Compound  Space group  Case  Theory  Remark  Result
SnCu₂Sr  R-3m, #166  (11-20)-oriented surface, 6.7 Å thick film  PBEsol  -  N(E) within ~0.2 eV of EF 0.542 states/eV per atom
InRhHf₄  P4/mmm, #123  (110)-oriented surface, 9.1 Å thick film  r2SCAN  -  N(E) within ~0.2 eV of EF 0.771 states/eV per atom
Sc4FeGa3  P4/mmm  (110) surface, 11.3 Å film  PBEsol  -  N(E) within ~0.2 eV of EF 0.808 states/eV per atom
Al₂Pd₅  C2/c, #15  (001)-oriented surface, 3.6 Å thick film  HSE06  doubtful  N(E) within ~0.2 eV of EF 0.218 states/eV per atom
Zn₂Au₂Ni  -  (001)-cut slab, around 11 Å in thickness, indices relative to the ordered structure's axes, outermost Zn exchanged for Li  PBEsol  -  N(E) within ~0.2 eV of EF 0.409 states/eV per atom
NiCoRu₂Ge₄  Cm, #8  (010)-oriented surface, 3.7 Å thick film  vdW-DF-cx  -  N(E) within ~0.2 eV of EF 1.011 states/eV per atom
GaCoRhNb  F-43m, #216  -  BEEF-vdW  -  N(E) within ~0.2 eV of EF 0.368 states/eV per atom; ⟨vF⟩ 2.074 10⁵ m/s; spin polarisation near the Fermi level 24.82 %; largest local spin magnetic moment μ_spin 1.420 μ_B
Pd₄HfSc₃  R-3m, #166  -  r2SCAN  -  N(E) within ~0.2 eV of EF 0.659 states/eV per atom
NbW3S8  Pm  sheet, 1 layer  r2SCAN+D3(BJ)  -  N(E) within ~0.2 eV of EF 0.265 states/eV per atom
La₂MgCa  P4/mmm, #123  (110)-oriented surface, 5.7 Å thick film  MVS  doubtful  N(E) within ~0.2 eV of EF 0.804 states/eV per atom
PdZr₂Si₂  Immm, #71  (100)-oriented surface, 7.6 Å thick film  PBEsol  -  N(E) within ~0.2 eV of EF 0.812 states/eV per atom
NiPd₂Pt₂Fe₅  P4mm, #99  -  HSE06  -  N(E) within ~0.2 eV of EF 0.421 states/eV per atom; spin polarisation near the Fermi level -50.77 %; largest local spin magnetic moment μ_spin 3.425 μ_B